Relaxed structures from a DFT study of SiHI2 adsorbed on Ni-terminated δ-Ni2Si(100) (axes b < a < c) precovered with 22.9 Ni per nm²

They can include metastable forms and reference structures, such as a clean host or a free molecule. Learned potentials proposed many of the starting structures, and made any amorphous part.

A slab (HI2Ni72Si25, net moment 6.7 μB), relaxed in rev-vdW-DF2 with the first 32 atoms held:
100
Lattice="10.2355 0 0 -0.551 10.2207 0 0 0 25" pbc="T T F"
Ni 0.311 1.679 6
Ni 7.85 4.234 6
Ni 5.154 6.789 6
Ni 2.457 9.344 6
Ni 4.737 0.949 6.646
Ni 2.041 3.504 6.646
Ni 9.58 6.059 6.646
Ni 6.883 8.614 6.646
Si 9.008 0.055 6.872
Si 6.311 2.61 6.872
Si 3.615 5.165 6.872
Si 0.918 7.72 6.872
Si 2.542 1.332 7.232
Si -0.155 3.887 7.232
Si 7.384 6.443 7.232
Si 4.687 8.998 7.232
Ni 8.507 2.226 7.459
Ni 5.81 4.782 7.459
Ni 3.114 7.337 7.459
Ni 0.417 9.892 7.459
Ni 6.777 0.401 8.104
Ni 4.081 2.956 8.104
Ni 1.384 5.511 8.104
Ni 8.923 8.067 8.104
Ni 0.762 2.154 8.508
Ni 8.3 4.709 8.508
Ni 5.604 7.264 8.508
Ni 2.907 9.819 8.508
Ni 9.268 0.329 9.154
Ni 6.571 2.884 9.154
Ni 3.874 5.439 9.154
Ni 1.178 7.994 9.154
Si 2.272 3.76 9.349
Si 4.997 1.206 9.379
Si 9.831 6.303 9.396
Si 7.123 8.889 9.374
Si 6.055 5.076 9.7
Si 0.684 10.156 9.721
Si 8.77 2.492 9.754
Si 3.378 7.617 9.759
Ni 2.811 1.601 10.003
Ni 7.645 6.728 9.998
Ni 0.072 4.115 10.091
Ni 4.931 9.26 10.06
Ni 1.82 5.973 10.518
Ni 7.223 0.88 10.569
Ni 4.578 3.419 10.566
Ni 9.355 8.572 10.571
Ni 7.778 4.297 10.913
Ni 0.412 1.639 10.988
Ni 5.226 6.806 10.991
Ni 2.467 9.405 10.986
Ni 2.038 3.496 11.613
Ni 4.761 0.955 11.666
Ni 9.563 5.981 11.678
Ni 6.88 8.663 11.66
Si 3.631 5.173 11.809
Si 0.903 7.699 11.834
Si 9.034 0.076 11.992
Si 6.343 2.663 12.007
Ni 8.626 2.328 12.178
Ni 3.173 7.404 12.293
Si 2.566 1.353 12.39
Si 7.387 6.504 12.351
Ni 0.444 9.859 12.436
Ni 5.793 4.834 12.507
Si 4.781 9.1 12.515
Si 0.026 3.958 12.693
Ni 1.55 5.673 12.949
Ni 6.934 0.612 13.02
Ni 4.124 3.03 12.973
Ni 8.995 8.085 13.002
Ni 8.122 4.479 13.314
Ni 0.518 1.869 13.535
Ni 5.396 7.077 13.53
Ni 2.736 9.612 13.51
Ni 3.763 5.312 14.024
Ni 1.091 7.856 14.067
Ni 2.061 3.654 14.167
Ni 9.208 0.127 14.272
Ni 4.876 1.125 14.309
Ni 6.335 2.95 14.277
Ni 9.791 6.05 14.288
Ni 7.002 8.747 14.272
Ni 7.542 6.551 14.645
Ni 2.643 1.48 14.685
Ni 8.564 2.357 14.662
Ni 3.288 7.485 14.773
Ni 4.82 9.164 14.81
Ni 0.625 9.986 14.898
Ni -0.051 3.922 15.094
Ni 5.825 5.094 15.25
Ni 6.993 0.654 15.353
Ni 4.145 3.225 15.356
Ni 9.228 8.219 15.363
Ni 1.743 5.74 15.459
H 8.622 1.034 15.645
Si 7.966 4.421 15.555
I 3.912 5.121 16.99
I 0.445 7.212 17.113

A slab (HI2Ni72Si25, net moment 6.9 μB), relaxed in rev-vdW-DF2 with the first 32 atoms held:
100
Lattice="10.2355 0 0 -0.551 10.2207 0 0 0 25" pbc="T T F"
Ni 0.311 1.679 6
Ni 7.85 4.234 6
Ni 5.154 6.789 6
Ni 2.457 9.344 6
Ni 4.737 0.949 6.646
Ni 2.041 3.504 6.646
Ni 9.58 6.059 6.646
Ni 6.883 8.614 6.646
Si 9.008 0.055 6.872
Si 6.311 2.61 6.872
Si 3.615 5.165 6.872
Si 0.918 7.72 6.872
Si 2.542 1.332 7.232
Si -0.155 3.887 7.232
Si 7.384 6.443 7.232
Si 4.687 8.998 7.232
Ni 8.507 2.226 7.459
Ni 5.81 4.782 7.459
Ni 3.114 7.337 7.459
Ni 0.417 9.892 7.459
Ni 6.777 0.401 8.104
Ni 4.081 2.956 8.104
Ni 1.384 5.511 8.104
Ni 8.923 8.067 8.104
Ni 0.762 2.154 8.508
Ni 8.3 4.709 8.508
Ni 5.604 7.264 8.508
Ni 2.907 9.819 8.508
Ni 9.268 0.329 9.154
Ni 6.571 2.884 9.154
Ni 3.874 5.439 9.154
Ni 1.178 7.994 9.154
Si 4.979 1.211 9.373
Si 2.281 3.752 9.356
Si 9.816 6.303 9.358
Si 7.122 8.87 9.357
Si 8.766 2.497 9.744
Si 3.376 7.618 9.736
Si 0.683 10.171 9.74
Si 6.066 5.052 9.752
Ni 7.624 6.694 10.037
Ni 4.94 9.268 10.025
Ni 2.79 1.593 10.051
Ni 0.085 4.135 10.05
Ni 1.85 5.954 10.51
Ni 9.334 8.556 10.513
Ni 7.224 0.882 10.56
Ni 4.534 3.425 10.55
Ni 0.33 1.685 10.984
Ni 7.873 4.242 10.99
Ni 5.16 6.833 10.982
Ni 2.506 9.389 10.981
Ni 2.029 3.493 11.632
Ni 9.557 6.019 11.639
Ni 6.87 8.599 11.643
Ni 4.736 0.957 11.661
Si 0.909 7.721 11.678
Si 9.015 0.051 11.873
Si 6.332 2.616 11.921
Si 3.614 5.177 11.877
Ni 5.847 4.837 12.316
Ni 8.556 2.255 12.377
Ni 3.123 7.393 12.361
Si 4.734 9.057 12.43
Ni 0.468 9.912 12.361
Si 2.625 1.423 12.513
Si -0.081 3.956 12.543
Si 7.436 6.489 12.469
Ni 1.48 5.645 12.92
Ni 9.018 8.14 12.92
Ni 6.875 0.494 12.979
Ni 4.219 3.095 12.978
Ni 0.588 1.927 13.455
Ni 8.117 4.479 13.537
Ni 5.407 7.096 13.505
Ni 2.741 9.679 13.507
Ni 1.073 7.916 13.881
Ni 9.222 0.161 14.095
Ni 2.18 3.682 14.107
Ni 3.755 5.44 14.095
Ni 6.507 2.782 14.173
Ni 4.863 1.162 14.321
Ni 9.743 6.142 14.25
Ni 7.046 8.741 14.283
Ni 4.847 9.191 14.728
Ni 5.96 4.963 14.757
Ni 7.547 6.574 14.761
Ni 2.681 1.542 14.872
Ni 8.697 2.324 14.883
Ni 0.029 4.014 14.901
Ni 3.203 7.64 14.891
Ni 0.638 9.988 14.991
Ni 7.042 0.659 15.29
Ni 9.254 8.242 15.294
Ni 4.314 3.343 15.359
Ni 1.647 5.859 15.372
Si 1.23 8.043 16.139
I 0.46 1.805 16.429
I 3.246 4.848 17.063
H 1.391 8.184 17.634

A slab (HI2Ni72Si25, net moment 6.9 μB), relaxed in rev-vdW-DF2 with the first 32 atoms held:
100
Lattice="10.2355 0 0 -0.551 10.2207 0 0 0 25" pbc="T T F"
Ni 0.311 1.679 6
Ni 7.85 4.234 6
Ni 5.154 6.789 6
Ni 2.457 9.344 6
Ni 4.737 0.949 6.646
Ni 2.041 3.504 6.646
Ni 9.58 6.059 6.646
Ni 6.883 8.614 6.646
Si 9.008 0.055 6.872
Si 6.311 2.61 6.872
Si 3.615 5.165 6.872
Si 0.918 7.72 6.872
Si 2.542 1.332 7.232
Si -0.155 3.887 7.232
Si 7.384 6.443 7.232
Si 4.687 8.998 7.232
Ni 8.507 2.226 7.459
Ni 5.81 4.782 7.459
Ni 3.114 7.337 7.459
Ni 0.417 9.892 7.459
Ni 6.777 0.401 8.104
Ni 4.081 2.956 8.104
Ni 1.384 5.511 8.104
Ni 8.923 8.067 8.104
Ni 0.762 2.154 8.508
Ni 8.3 4.709 8.508
Ni 5.604 7.264 8.508
Ni 2.907 9.819 8.508
Ni 9.268 0.329 9.154
Ni 6.571 2.884 9.154
Ni 3.874 5.439 9.154
Ni 1.178 7.994 9.154
Si 9.822 6.312 9.346
Si 4.977 1.212 9.358
Si 2.29 3.764 9.384
Si 7.125 8.865 9.37
Si 8.765 2.502 9.739
Si 3.358 7.622 9.739
Si 0.684 10.166 9.746
Si 6.077 5.04 9.752
Ni 2.79 1.598 10.034
Ni 0.1 4.151 10.021
Ni 7.63 6.689 10.037
Ni 4.931 9.266 10.017
Ni 7.197 0.893 10.547
Ni 9.387 8.515 10.529
Ni 4.534 3.428 10.562
Ni 1.839 5.987 10.555
Ni 5.143 6.804 10.915
Ni 0.338 1.717 10.965
Ni 7.903 4.244 11.003
Ni 2.492 9.385 11.015
Ni 4.732 0.972 11.645
Ni 9.596 6.055 11.624
Ni 6.85 8.563 11.645
Si 9.001 0.045 11.745
Ni 2.037 3.506 11.681
Si 6.325 2.619 11.94
Si 3.625 5.18 11.894
Si 0.93 7.734 11.899
Ni 5.867 4.828 12.322
Si 2.609 1.397 12.446
Ni 8.544 2.234 12.39
Si -0.114 3.95 12.432
Ni 3.137 7.384 12.374
Si 4.704 9.084 12.421
Ni 0.448 9.941 12.362
Si 7.501 6.474 12.494
Ni 9.022 8.181 12.935
Ni 6.862 0.463 12.959
Ni 4.207 3.087 13.01
Ni 1.478 5.637 12.994
Ni 5.432 7.076 13.33
Ni 0.601 1.988 13.456
Ni 8.111 4.484 13.566
Ni 2.702 9.638 13.59
Ni 9.178 0.231 13.934
Ni 3.794 5.394 14.12
Ni 1.049 7.94 14.144
Ni 6.54 2.757 14.186
Ni 7.035 8.719 14.235
Ni 4.938 1.123 14.287
Ni 2.194 3.691 14.291
Ni 9.7 6.266 14.25
Ni 2.734 1.521 14.727
Ni -0.015 4.1 14.722
Ni 5.967 4.932 14.827
Ni 4.87 9.171 14.783
Ni 8.771 2.362 14.898
Ni 7.54 6.576 14.862
Ni 3.245 7.522 14.921
Ni 0.538 10.162 14.88
H 3.226 9.212 15.175
Ni 7.129 0.643 15.331
Ni 9.173 8.392 15.33
Ni 4.408 3.223 15.39
Ni 1.589 5.865 15.371
Si 5.379 7.03 15.585
I 9.448 0.452 16.736
I 2.588 4.118 16.922

A slab (HI2Ni72Si25, net moment 8.7 μB), relaxed in rev-vdW-DF2 with the first 32 atoms held:
100
Lattice="10.2355 0 0 -0.551 10.2207 0 0 0 25" pbc="T T F"
Ni 0.311 1.679 6
Ni 7.85 4.234 6
Ni 5.154 6.789 6
Ni 2.457 9.344 6
Ni 4.737 0.949 6.646
Ni 2.041 3.504 6.646
Ni 9.58 6.059 6.646
Ni 6.883 8.614 6.646
Si 9.008 0.055 6.872
Si 6.311 2.61 6.872
Si 3.615 5.165 6.872
Si 0.918 7.72 6.872
Si 2.542 1.332 7.232
Si -0.155 3.887 7.232
Si 7.384 6.443 7.232
Si 4.687 8.998 7.232
Ni 8.507 2.226 7.459
Ni 5.81 4.782 7.459
Ni 3.114 7.337 7.459
Ni 0.417 9.892 7.459
Ni 6.777 0.401 8.104
Ni 4.081 2.956 8.104
Ni 1.384 5.511 8.104
Ni 8.923 8.067 8.104
Ni 0.762 2.154 8.508
Ni 8.3 4.709 8.508
Ni 5.604 7.264 8.508
Ni 2.907 9.819 8.508
Ni 9.268 0.329 9.154
Ni 6.571 2.884 9.154
Ni 3.874 5.439 9.154
Ni 1.178 7.994 9.154
Si 4.983 1.203 9.361
Si 2.281 3.765 9.365
Si 9.825 6.311 9.361
Si 7.121 8.872 9.359
Si 8.769 2.499 9.746
Si 6.069 5.055 9.735
Si 0.68 10.168 9.721
Si 3.369 7.611 9.753
Ni 2.795 1.6 10.015
Ni 0.086 4.14 10.047
Ni 7.635 6.708 10.017
Ni 4.925 9.252 10.041
Ni 7.216 0.863 10.538
Ni 4.527 3.431 10.55
Ni 1.825 5.977 10.544
Ni 9.377 8.544 10.543
Ni 0.362 1.676 10.98
Ni 7.865 4.277 10.98
Ni 5.192 6.804 10.979
Ni 2.452 9.397 10.985
Ni 4.738 0.931 11.642
Ni 2.02 3.499 11.648
Ni 9.573 6.045 11.642
Ni 6.864 8.612 11.638
Si 9.018 0.049 11.85
Si 6.317 2.613 11.861
Si 3.617 5.17 11.879
Si 0.915 7.732 11.86
Ni 8.559 2.269 12.286
Ni 3.155 7.391 12.299
Si 2.588 1.373 12.41
Ni 5.834 4.804 12.362
Si 7.42 6.492 12.416
Si -0.089 3.963 12.51
Si 4.755 9.07 12.489
Ni 0.438 9.916 12.452
Ni 6.908 0.536 12.98
Ni 4.161 3.049 12.958
Ni 1.503 5.64 12.96
Ni 9.001 8.149 12.961
Ni 0.596 1.974 13.489
Ni 8.116 4.513 13.498
Ni 5.409 7.061 13.495
Ni 2.72 9.627 13.506
Ni 9.209 0.222 14.076
Ni 6.473 2.799 14.1
Ni 3.801 5.351 14.136
Ni 1.074 7.917 14.1
Ni 4.889 1.097 14.246
Ni 7.014 8.764 14.232
Ni 2.187 3.689 14.289
Ni 9.743 6.199 14.261
Ni 2.708 1.516 14.712
Ni 8.695 2.419 14.736
Ni 7.549 6.602 14.72
Ni 0.004 4.054 14.826
Ni 5.992 4.965 14.821
Ni 3.27 7.522 14.768
Ni 4.832 9.153 14.789
Ni 0.618 10.079 14.932
Ni 4.368 3.243 15.278
Ni 1.666 5.832 15.289
Ni 9.181 8.331 15.315
Ni 7.018 0.66 15.351
Si 8.624 1.433 16.647
H 7.266 0.487 16.933
I -0.34 9.762 17.301
I 8.657 2.86 18.682
